Ni<sub>4</sub>SnZr [F-43m, cubic], under an applied pressure of 2.5 GPa by DFT-r2SCAN -> DOS within ~0.2 eV of E<sub>F</sub> 0.871 states/eV per atom
ZrAuCu [P-6m2] by DFT-PBEsol -> computed band gap E<sub>g</sub> 0.00 eV
TiSiC2 [P3m1], -1% uniaxial strain along [0001] by PET-MAD-S 1.6 (machine-learned potential) -> strain energy per atom 0.678 meV per atom, uniaxial normal stress (compression negative) -1.753 GPa
Al<sub>2</sub>CdSeTe<sub>3</sub> [P1, triclinic], uniaxial strain ε = -1.5% along [010] by DD-RSH-CAM -> computed band gap E<sub>g</sub> 2.76 eV
VRuTaN<sub>3</sub> [P3, trigonal] by PET-OMat-S (machine-learned potential) -> V/N 10.6 Å^3/atom
CaIn2O4 [Cmcm], +0.5% biaxial strain in the (100) plane by BLYP -> V/N 13.9 Å^3/atom
Sr4SeTe3 [Cmmm], on the lattice of Ba4SeTe3 by DFT-PBEsol -> lowest zone-centre optic mode frequency (negative when imaginary) 48.70 1/cm
ordered Al<sub>1.5</sub>In<sub>0.5</sub>S<sub>3</sub> [R3, rhombohedral] by DFT-r2SCAN -> mass per unit volume 3.500 g/cm^3, avg. NN distance r<sub>NN</sub> 2.403 Å, unit cell dimension a 6.181 Å, c-axis length 16.70 Å, average Al-site bond length (6 nearest neighbors) 2.431 Å
ordered Mg<sub>0.5</sub>Cd<sub>0.5</sub>S<sub>0.5</sub>Se<sub>0.5</sub> [P3m1, trigonal], under an applied pressure of 8 GPa by DFT-r2SCAN -> V/N 22.9 Å^3/atom
V<sub>2</sub>Ti<sub>2</sub>CN<sub>3</sub> [Imm2, orthorhombic] by DFT-PBEsol -> lowest zone-centre optic mode frequency (negative when imaginary) 200.0 1/cm
NiTiSi<sub>2</sub> [Pmn2<sub>1</sub>, orthorhombic] by MACE-MPA-0 (machine-learned potential) -> V/N 12.9 Å^3/atom
Cu<sub>3</sub>HfS<sub>4</sub> [P-43m, cubic], lattice parameters set to HfAg<sub>3</sub>S<sub>4</sub> values by HISS -> lowest zone-centre optic mode frequency (negative when imaginary) -107.3 1/cm
In<sub>2</sub>YLaO<sub>6</sub> [Pmn2<sub>1</sub>, orthorhombic] by AM05 -> computed band gap E<sub>g</sub> 2.80 eV
AlRuMo<sub>6</sub>C<sub>4</sub> [P-6m2, hexagonal], lattice parameters set to Ti<sub>6</sub>RuAlC<sub>4</sub> values by LAK -> DOS within ~0.4 eV of E<sub>F</sub> 0.639 states/eV per atom
PdSe<sub>2</sub>Br<sub>6</sub> [P-1, triclinic], under an applied pressure of 3 GPa by HSE06+D3 (remark: doubtful: it relaxed to a cell whose proportions differ from the given one's by over 8%) -> V/N 27.0 Å^3/atom
Li<sub>2</sub>CsAsBr<sub>6</sub> [R-3, rhombohedral] by PET-MAD-S 1.6 (machine-learned potential) -> ΔH<sub>f</sub> -1.42 eV per atom